First-principles data

When Ti3NbNi4 (I4mm, #107) is calculated with RPA@r2SCAN, the energy of mixing ΔE_mix (reference states: TiNi and NbNi, both in space group P4/nmm) is -22.09 meV per atom.